DFT results

rev-vdW-DF2 gives the band of the O-H stretch of weakly hydrogen-bonded OH bonded to Ga (one mode per cell) at the reacting site before the step O-H* + Si(OEt)4 → O-Si(OEt)3* + EtOH on amorphous InGaZnO₄ surface carrying 6.9 × 10¹⁴ OH/cm² (simulation cell of 1.2 nm²) (remark: not checked against measurements; one small patch, and a learned potential made the glass) a per-cell infrared absorption intensity for light polarized normal to the surface of 5.6 km/mol.